Computed values

Calculations on the (1 0 0) Ag8 Au3 surface (#12) (4.4 Å film) with hybrid DFT (HSE06) (remark: doubtful: it includes the strain energy of another functional's geometry) yield a γ_surf of 0.95 J/m2.